Calculated properties

crystal & space group & case & method & ionization potential [eV] \\
\hline
SrCa3Ge2 (110) & Pmc21 & 8.5 Å film & PBEsol & 2.50 \\
KCl2 (010) & C2/m & 4.3 Å film & TASK & 6.60 \\